DFT results

formula & case & theory & remark & transition level above valence band of bixbyite In2O3 (+2/+1) [eV] & transition level below conduction band of bixbyite In2O3 (+2/+1) [eV] & transition level above valence band of amorphous Al2O3 (+2/+1) [eV] & transition level below conduction band of amorphous Al2O3 (+2/+1) [eV] \\
\hline
near-interface oxygen interstitial in a-Al$_2$O$_3$/bixbyite-In$_2$O$_3$(001) & 1.9 Å into the amorphous Al2O3 from interface 2, bonded to 2 Al + 1 In at charge +2, bonded to 4 Al at charge -2 & HSE06 & one site in one model; the glass itself may hold the carrier; the defect moves or rebonds away from this site; its depth differs with its charge; a lower state of another sort isn't counted; this method missed its lab check & 0.48 & 2.12 & 0.09 & 5.34 \\